With r2SCAN+rVV10, we obtain for one H2 molecule in silicon oxycarbide (amorphous, 9 at% C, 0 at% H, model formula Si42C10O64) (TS at one cell's bottleneck, 12 Si/1 C/11 O ring, center 2.84 Å from nearest undisplaced glass atom, min. contact H–O 2.49 Å) (remark: the glass is a bond-switching model) a total Bader charge of the molecule of 0.00 e, a molecular bond length d of 0.744 Å, a displacement of the most displaced atom of the amorphous host of 0.01 Å and a distortion energy of the glass matrix of 0.00 eV.

Calculations on one H2 molecule in amorphous HfSiO4 (at one cell's bottleneck, in a ring of 3 Hf, 2 Si and 5 O atoms, centred 2.06 Å from the nearest atom of the undisturbed glass, closest contact H to O 2.22 Å, at the transition state) with r2SCAN+rVV10 (remark: a learned potential made the glass; the top is approximate, as no saddle converged) yield a total Bader charge of the molecule of 0.00 e, a molecular bond length d of 0.743 Å, a displacement of the most displaced atom of the amorphous host of 0.32 Å and a distortion energy of the glass matrix of 0.22 eV.

With r2SCAN+rVV10, we obtain for one NH3 molecule in amorphous-phase SiO2 (energetically preferred site in one glass model, centered 2.48 Å from the nearest atom of the unperturbed network, closest approach N–Si at 2.02 Å, guest at rest) (remark: a learned potential made the glass) a total Bader charge of the molecule of 0.08 e, a bond length (maximum over the molecule's bonds) of 1.023 Å, a displacement of the most displaced atom of the amorphous host of 0.43 Å and a distortion energy of the glass matrix of 1.10 eV.

With r2SCAN+rVV10, we obtain for one NH3 molecule in hydrogenated amorphous silicon carbide (SiC:H) with 42% H (modelled as Si40C44H60) (at one cell's lowest site, centred 1.76 Å from the nearest atom of the undisturbed glass, closest contact H to H 1.82 Å, at rest) (remark: the glass is a bond-switching model) a total Bader charge of the molecule of -0.02 e, a bond length (maximum over the molecule's bonds) of 1.028 Å, a displacement of the most displaced atom of the amorphous host of 1.11 Å and a distortion energy of the glass matrix of 1.03 eV.

With r2SCAN+rVV10, we obtain for one triplet O2 molecule in amorphous-phase Al2SiO5 (energetically preferred site in one glass model, centered 2.53 Å from the nearest atom of the unperturbed network, closest approach O–O at 2.70 Å, guest at rest) (remark: a learned potential made the glass; the search can miss sites where the gas takes an electron or reacts) a total Bader charge of the molecule of -0.05 e, a molecular spin moment ratio μ_mol/μ_free of 0.98, a molecular bond length d of 1.227 Å, a displacement of the most displaced atom of the amorphous host of 0.14 Å and a distortion energy of the glass matrix of 0.05 eV.

Calculations on one H2 molecule in BSG oxide with a 4:15 B-to-Si atomic ratio (simulation cell Si30B8O72) (energetically preferred site in one glass model, centered 3.18 Å from the nearest atom of the unperturbed network, closest approach H–O at 2.86 Å, guest at rest) with r2SCAN+rVV10 (remark: the glass is a bond-switching model) yield a total Bader charge of the molecule of 0.01 e, a molecular bond length d of 0.747 Å, a displacement of the most displaced atom of the amorphous host of 0.02 Å and a distortion energy of the glass matrix of 0.00 eV.

With r2SCAN+rVV10, we obtain for one HF molecule in Si40O40N18C10H14 model of amorphous SiOCN with 11 at.% hydrogen (energetically preferred site in one glass model, centered 1.83 Å from the nearest atom of the unperturbed network, closest approach H–N at 1.45 Å, guest at rest) (remark: the glass is a bond-switching model; for the intact gas, which may also react with the glass) a total Bader charge of the molecule of -0.10 e, a molecular bond length d of 1.034 Å, a displacement of the most displaced atom of the amorphous host of 0.46 Å and a distortion energy of the glass matrix of 0.16 eV.

With r2SCAN+rVV10, we obtain for one HF molecule in amorphous organosilicate dielectric (SiCOH) averaging 0.67 methyl groups per silicon atom (simulated as Si27C18O45H54) (saddle point at one cell's diffusion bottleneck, centred 2.19 Å from the closest atom of the pristine glass, with a shortest contact of 1.87 Å (H–H)) (remark: the glass is a bond-switching model; a lower path may be missing) a total Bader charge of the molecule of -0.03 e, a molecular bond length d of 0.935 Å, a displacement of the most displaced atom of the amorphous host of 0.28 Å and a distortion energy of the glass matrix of 0.05 eV.